formula  space group  method  remark  result  experiment
double perovskite Ba2YSbO6  -  r²SCAN  -  shear modulus 86 GPa; Young's modulus 216 GPa  -
Pm-3m BaZrO3(100) on R3m CsGeI3(11-20), fit 2  -  r2SCAN+rVV10  -  work of separation 0.223 J/m²; shortest distance across 3.14 Å; interface dipole 0.769 eV  -
sodium selenide (111)/gallium arsenide (100) stack, lattice match 4  -  r2SCAN+rVV10  -  work of separation 0.494 J/m²; shortest distance across 2.46 Å; interface dipole -1.85 eV  -
CoGa(111)/nickel antimonide (10-10) stack, lattice match 4  -  r2SCAN+rVV10  -  work of separation 2.26 J/m²; shortest distance across 2.31 Å; contact potential -0.254 eV  -
lanthanum fluorosulfide (001) with an AuSn4(010) overlayer  -  r2SCAN+rVV10 with HSE06 band edges  this method failed a lab check: a barrier's change between two metals on one substrate  electron barrier -0.0650 eV; hole barrier 2.42 eV  -
SiGe(100)–Ti5Ge3 interface  -  r²SCAN  -  interface energy 1.15 J/m²  -
antimony telluride (0001)/hafnium trisulfide (001) stack, lattice match 2  -  r2SCAN+rVV10  -  work of separation 0.295 J/m²; shortest distance across 3.74 Å; interface dipole -0.0470 eV  -
Ba3Nb2O8(01-12) with a lanthanum monosulfide (100) overlayer  -  r2SCAN+rVV10 with HSE06 band edges  this method failed a lab check: a barrier's change between two metals on one substrate  electron barrier 0.625 eV; hole barrier 5.56 eV  -
I-42m Cu2ZnSiTe4(001) on P4/nmm NdOBr(001)  -  r2SCAN+rVV10  -  work of separation 0.391 J/m²; shortest distance across 2.72 Å; interface dipole 0.316 eV  -
CaCd2Sb2(0001) with a copper(111) overlayer  -  r2SCAN+rVV10 with HSE06 band edges  this method failed a lab check: a barrier's change between two metals on one substrate  electron barrier 0.293 eV; hole barrier 0.286 eV  -
V on InGaP2(110)  -  r2SCAN with HSE06 band edges  this method failed a lab check: a barrier's change between two contacts on one III–V crystal; this method failed a lab check: a barrier's change between two nitrides or other such compounds on Si or Ge  electron barrier 0.892 eV; hole barrier 0.841 eV  -
boron arsenide (111)B on bismuth phosphate (0001)  -  r2SCAN+rVV10 with HSE06 band edges  -  valence offset (film less substrate) 4.07 eV; conduction offset (film less substrate) 0.739 eV  -
Na3AgO2(112) on zinc oxide (10-10)  -  r2SCAN+rVV10 with HSE06 band edges  -  valence offset (film less substrate) 1.83 eV; conduction offset (film less substrate) 1.60 eV  -
PdHg(110)/monoclinic alumina(100) stack  -  r2SCAN+rVV10  this method failed a lab check: work of separation  work of separation 0.512 J/m²  -
palladium(110)/BiGaO3(001) stack, lattice match 2  -  r2SCAN+rVV10  this method failed a lab check: work of separation  work of separation 1.17 J/m²  -
SiGe (50% Ge)/silicon heterojunction (substrate: Si(110))  -  HSE06 + spin-orbit coupling  -  electron barrier from the first layer into the second -0.110 eV; hole barrier from the first layer into the second 0.539 eV; calculated first layer's gap 0.693 eV; calculated second layer's gap 1.12 eV  the interface of Si with Si0.5Ge0.5: conduction band offset = 165 meV (Si0.5Ge0.5's edge is the higher, film, strained superlattice, on Si0.75Ge0.25 buffer, thermally activated vertical transport), valence band offset = 360 meV (Si0.5Ge0.5's edge is the higher, film, strained, on unstrained Si (y = 0), error 60 meV, in situ x-ray photoemission)
I-42d AgAlSe2(110) on P63mc BeO(10-10)  -  r2SCAN+rVV10 with HSE06 band edges  -  valence offset (film less substrate) 3.19 eV; conduction offset (film less substrate) -4.09 eV  -
cobalt(II,III) oxide (100)/barium stannate (100) stack  -  r2SCAN+rVV10  -  work of separation 2.35 J/m²; shortest distance across 1.77 Å; interface dipole -0.253 eV  -
AlGaAs2(110)–yttrium interface  -  r²SCAN  -  interface energy -2.44 J/m²  -
molybdenum disilicide (001)/titanium monoselenide (10-10) stack  -  r2SCAN+rVV10  -  work of separation 1.67 J/m²; shortest distance across 2.29 Å; contact potential 0.632 eV  -
IrLu/a-HfO2 interface  -  r²SCAN  a learned potential made the glass  work function of the parted electrode 3.08 eV; unrelaxed work of separation 3.49 J/m²  -
I4/mmm Mn2Au(110) on Fm-3m Pt(111)  -  r2SCAN+rVV10  -  work of separation 4.49 J/m²; shortest distance across 2.64 Å; contact potential -1.22 eV  -
arsenic triselenide (010)/bismuth indate (010) stack  -  r2SCAN+rVV10  -  work of separation 0.538 J/m²; shortest distance across 1.76 Å; interface dipole 0.372 eV  -
vertical cadmium bromide/antimonene heterostructure of monolayers  -  r2SCAN+rVV10 with HSE06 band edges  this method failed a lab check: barrier for holes  hole barrier from the lower sheet into the upper 3.01 eV  -
Pnma Co2Si(001) on C2/c Nb2O5(100)  -  r2SCAN+rVV10  this method failed a lab check: work of separation  work of separation 1.42 J/m²  -
I4/mmm TiAl3(101) on F-43m ZnTe(110), fit 2  -  r2SCAN+rVV10  -  shortest distance across 2.55 Å; interface dipole 0.198 eV  -
tantalum(110)/hafnium dodecaboride (100) stack, lattice match 2  -  r2SCAN+rVV10  -  work of separation 5.04 J/m²; shortest distance across 2.16 Å; contact potential 0.262 eV  -
tin disulfide monolayer on a bismuth(01-12) electrode  -  r2SCAN+rVV10 with HSE06 band edges  this method failed a lab check: a barrier's change between two contacts, against spectra  electron barrier 0.229 eV; hole barrier 2.23 eV  -
α-quartz-type GaAsO4  P3121  an estimate of the branch point (r2SCAN)  -  height of the branch point above the valence-band top 3.66 eV  -
Cl in Ni at 400 K  -  r²SCAN  -  free energy of segregation to grain boundaries -1.27 eV; segregation energy at the deepest site -1.48 eV; volume added per dissolved atom 6.05 Å³  -
indium(101)/AlTi4N3(0001) stack, lattice match 2  -  r2SCAN+rVV10  -  work of separation 2.89 J/m²; shortest distance across 2.75 Å; contact potential -0.956 eV  -
cubic In2Ge2O7  -  r²SCAN  -  shear modulus 98 GPa; Young's modulus 257 GPa  -